DFT results

* monoclinic Y₂Si₄CN₆ (P2₁/c): r²SCAN max. phonon frequency 1035 1/cm, highest longitudinal-optic mode frequency at the Brillouin zone centre 1035 1/cm, average phonon frequency 516 1/cm, Debye temperature from the mean phonon frequency 990 K, largest phonon DOS gap 17 1/cm, phonon zero-point energy E_ZP 96.0 meV/atom